Within PBEsol, MoSi2-type AlCr2 (-1% [100] uniaxial strain) is found to have a density of states within about 0.2 eV of the Fermi level of 0.860 states/eV per atom, a mean Fermi velocity of 2.708 10⁵ m/s, an energy relative to the unstrained cell of 1.135 meV/atom and a uniaxial stress, positive in tension of -3.044 GPa.

Within r2SCAN, monoclinic HgIn4SeTe2 (space group P2/m) (P = 2 GPa) is found to have a density of states within about 0.2 eV of the Fermi level of 0.358 states/eV per atom.

orthorhombic NiPtRu2 (space group Cmmm) (+0.8% isotropic strain within the (100) plane) was studied in LDA, where its density of states within about 0.2 eV of the Fermi level equals 1.472 states/eV per atom, its mean Fermi velocity equals 3.581 10⁵ m/s, its energy relative to the unstrained cell equals 2.512 meV/atom and its mean in-plane stress, positive in tension equals 3.791 GPa.

trigonal Ru3As2 (space group P-3m1) was studied in rMS-RPBEl, where its density of states within about 0.2 eV of the Fermi level equals 0.638 states/eV per atom.